Simulation summary

(331)-oriented Co2TiSi surface [Fm-3m] / r²SCAN / surface energy σ: 2.66 J m⁻²
(210)-oriented orthorhombic barium orthosilicate surface [Pnma] / r²SCAN / surface energy σ: 0.81 J m⁻²
(10-11)-oriented Ca3As2P surface [P-62m] / r²SCAN / surface energy σ: 0.87 J m⁻²
(100)-oriented nickel monoxide surface [Fm-3m] / r2SCAN+U / surface energy σ: 1.14 J m⁻²
Sr3AlO4F [I4/mcm], (101) surface / r²SCAN / surface energy σ: 0.90 J m⁻²
(0001)-oriented PbBi6Te10 surface [R-3m] / r2SCAN+rVV10 / surface energy σ: 0.16 J m⁻²
(001)-oriented CaNi4P3 surface [P4/mmm], no spin / r²SCAN / surface energy σ: 1.05 J m⁻²
(01-15)-oriented MnPd3O8 surface [R-3m] / r²SCAN (remark: may be polar) / surface energy σ: 1.51 J m⁻²
(001)-oriented ZrNiSi2 surface [Cmcm], no spin / r²SCAN / surface energy σ: 1.55 J m⁻²
(0001)-oriented KIrSe2 surface [P-3m1] / r²SCAN / surface energy σ: 0.56 J m⁻²
(310)-oriented ScCo4Ge6 surface [I-42m], no spin / r²SCAN / surface energy σ: 1.40 J m⁻²
Ti5Te8 [C2/m], (11-1) surface / r²SCAN / surface energy σ: 0.27 J m⁻²
(010)-oriented clinopyroxene calcium magnesium metasilicate surface / r²SCAN / surface energy σ: 1.12 J m⁻²
(01-12)-oriented LiAgF2 surface [R-3m] / r²SCAN / surface energy σ: 0.31 J m⁻²
(001)-oriented Ni4Au2Si7 surface [P-4m2], no spin / r²SCAN / surface energy σ: 0.76 J m⁻²
InGa7As8 [F-43m], (110) surface / r²SCAN / surface energy σ: 0.68 J m⁻²
K2S3O6 [Pnma], (101) surface / r²SCAN / surface energy σ: 0.21 J m⁻²
(010)-oriented V3Si2O8 surface [Cmce] / r²SCAN / surface energy σ: 1.85 J m⁻²
(111)-oriented V3Co20B6 surface [Fm-3m] / r²SCAN / surface energy σ: 2.63 J m⁻²
(031)-oriented HfVW surface [Imma] / r²SCAN / surface energy σ: 2.88 J m⁻²
FeTi4S8 [C2/m], (11-1) surface / r²SCAN / surface energy σ: 0.41 J m⁻²
(10-10)-oriented Fe3Co surface [P-6m2] / r²SCAN / surface energy σ: 2.12 J m⁻²
(102)-oriented AgCu2SbTe4 surface [I-4] / r2SCAN+rVV10 / surface energy σ: 0.38 J m⁻²
(302)-oriented pyrite-type palladium pernitride surface [Pa-3] / r²SCAN (remark: perhaps lowered by a distortion) / surface energy σ: 0.49 J m⁻²